DFT results

With HSE06 on r2SCAN geometries, we obtain for an O atom (bonded to 1 In, 1 Ga and 2 Zn; 2.77 Å from the defect) at an O vacancy (charge 0; the missing O was bonded to 3 Ga; nearest metals Ga at 1.7 Å, Ga at 1.9 Å, Ga at 2.4 Å, Ga at 2.8 Å and Zn at 3.3 Å) in a-InGaZnO4 cooled at a rate of 3 × 10¹² K/s (remark: such values missed their lab check; a learned potential made the glass) a ¹⁷O quadrupole coupling C_Q (eQV_zz/h) of -4.02 MHz.